First-principles data

Formula	Symmetry	Case	Functional	Relative change in the (0001) interplanar spacing [%]
MoSe4Sn	P-6m2, #187	-3% biaxial strain in the (0001) plane	rev-vdW-DF2	4.626
TaWSe2Te2	P3m1	-0.75% biaxial strain in the (0001) plane	PBE+D3(BJ)	0.443
Mo3Se4Te4W	P-6m2, #187	+1% biaxial strain in the (0001) plane	rev-vdW-DF2	-0.493
ordered AlP0.5As0.5	R3m, #160	-0.5% biaxial strain in the (0001) plane	PBEsol	0.278